We ran HSE06 on Sb3O4Cl [P2/c] and found that its calculated direct gap Eg^dir is 4.11 eV.